Simulation summary

Compound & Space group & Case & Functional & Remark & Result \\
\hline
AlCo$_{3}$U$_{2}$ & P6$_{3}$/mmc, #194 & - & DFT-r2SCAN & - & mean atomic volume 14.2 A^3/atom \\
GeSi$_{8}$C & R3m, #160 & - & DFT-PBEsol & - & Debye temperature from elastic constants 564.4 K \\
SnGeSTe & Pm, #6 & +1.5% [010] uniaxial strain & DFT-HSE06 & doubtful & electron band mass 0.30 m0 \\
Bi$_{2}$Zn & P$\bar{3}$m1, #164 & [1$\bar{1}$00]–[0001] shear strain: +5.4% & DFT-PBEsol & - & mean Fermi speed 7.756 10⁵ m/s; shearing stress (τ) 1.377 GPa \\
ZnCd$_{4}$Se$_{3}$STe & C2, #5 & C2 ordering, 40% unlike pairs & optPBE-vdW & doubtful: it includes the strain energy of another functional's geometry & energy difference ΔE with respect to the Imm2 arrangement having 40% dissimilar-atom pairs -0.448 meV atom⁻¹ \\
ScNiO3 & Pnma & spins alternating (010) planes & DFT-r2SCAN & - & maximum site-projected spin moment 0.876 μ_B; energy with respect to the ferromagnetically initialized state 29.22 meV per Ni atom \\
GaFe$_{2}$La & P6$_{3}$/mmc, #194 & keeping the LaFe$_{2}$Si lattice & DFT-HSE06 & - & net magnetization 1.19 μ_B/atom \\
CdCa$_{2}$SeO$_{6}$ & Fm$\bar{3}$m, #225 & - & r2SCANh & - & mean atomic volume 12.2 A^3/atom \\
AlGaAsSb & P3m1, #156 & - & HSE03 & - & calculated band gap 0.00 eV \\
Pd$_{2}$La$_{3}$CaSi$_{2}$ & P1, #1 & - & DFT-r2SCAN & - & mean atomic volume 25.9 A^3/atom \\
PdNiPt$_{5}$Si$_{2}$ & I$\bar{4}$m2, #119 & -0.5% equibiaxial strain in (001) & DFT-r2SCAN & - & DOS near E$_{F}$ (about ±0.2 eV) 0.620 states/eV per atom; strain energy 0.516 meV atom⁻¹; mean in-plane stress σ$_{∥}$ (positive = tensile) -1.183 GPa \\
AlFe$_{3}$Ge$_{2}$ & P6/mmm, #191 & - & DFT-r2SCAN & doubtful & heat of formation -0.06 eV atom⁻¹ \\
Al$_{3}$GaSbAs$_{3}$ & P3m1, #156 & +2.4% equibiaxial strain in (0001) & DFT-r2SCAN & - & strain energy 13.06 meV atom⁻¹; mean in-plane stress σ$_{∥}$ (positive = tensile) 3.438 GPa \\
Sc$_{6}$SeTe$_{8}$ & P3m1, #156 & -1% equibiaxial strain in (0001) & r2SCAN+rVV10 & - & strain energy 1.885 meV atom⁻¹; mean in-plane stress σ$_{∥}$ (positive = tensile) -0.969 GPa \\
Sn$_{5}$S$_{2}$SeTe$_{2}$ & I4mm, #107 & keeping the Ge$_{5}$S$_{2}$SeTe$_{2}$ lattice & mTASK & - & reflectance at 589 nm 60.30 %; refractive index at a wavelength of 589 nm 4.606; extinction coefficient k at 589 nm 3.870; refractive index at a wavelength of 193 nm 1.024; extinction coefficient k at 193 nm 2.079 \\
IrSr$_{3}$C$_{3}$P$_{2}$N & Pm, #6 & - & SevenNet-l3i5 (machine-learned potential) & without LO-TO splitting & highest Γ-point phonon frequency 1665 cm⁻¹ \\
Al$_{4}$GaN$_{2}$P$_{3}$ & I$\bar{4}$m2, #119 & +1% [001] uniaxial strain & DFT-r2SCAN & - & mean atomic volume 15.8 A^3/atom \\
C$_{10}$H$_{8}$Br$_{2}$F$_{2}$N$_{2}$Ni & P$\bar{1}$, #2 & pressurized to 0.5 GPa & r2SCAN+rVV10 & - & a 6.784 Å; b-axis lattice constant 6.996 Å; c-axis lattice parameter 7.257 Å; volumetric mass density 2.439 g/cm3; ⟨d$_{NN}$⟩ 1.274 Å; average Ni-site bond length (2 nearest neighbors) 1.875 Å \\
NbZrF$_{6}$ & Fm$\bar{3}$m, #225 & - & DFT-r2SCAN & doubtful & ⟨d$_{NN}$⟩ 2.069 Å; average Zr-site bond length (6 nearest neighbors) 2.066 Å \\
Pt$_{9}$Nb$_{2}$Mg & P4/mmm, #123 & - & HISS & - & mean atomic volume 15.3 A^3/atom \\
NbLiCl$_{6}$ & R$\bar{3}$, #148 & - & DFT-r2SCAN & - & calculated band gap 2.46 eV \\
SnIn$_{4}$Ni$_{3}$ & P4mm, #99 & - & DFT-r2SCAN & - & heat of formation -0.06 eV atom⁻¹ \\
AlW$_{2}$Nb & I4$_{1}$/amd, #141 & - & DFT-PBEsol & - & heat of formation 0.13 eV atom⁻¹ \\
Li$_{3}$Ag$_{2}$Au$_{4}$ & C2/m, #12 & - & PET-OMat-S (machine-learned potential) & without LO-TO splitting & highest Γ-point phonon frequency 322 cm⁻¹ \\